Computed values

1. CrSnO(BO<sub>3</sub>) (Pnma): r2SCAN+U principal component of the electric field gradient at the chromium site -4.49 ×10²¹ V/m², Cr quadrupolar asymmetry parameter η<sub>Q</sub> 0.57, magnitude of e²qQ/h at the Cr site 16.3 MHz, max. NQR freq. (Cr) 8.58 MHz, principal component of the electric field gradient at the tin site -18.3 ×10²¹ V/m², Sn quadrupolar asymmetry parameter η<sub>Q</sub> 0.33